DFT results

Compound  Space group  Theory  Electron-phonon-coupling-weighted log-average phonon energy [meV]  Defect-free London length λL [nm]  Clean-limit coherence length [nm]  Superconducting gap variation over the Fermi surface [%]  Product λ⟨ω²⟩ of EPC constant and mean square phonon frequency [meV²]
Nb5Ge4  Pnma  DFT (PBEsol)  14.8  95  42  15  236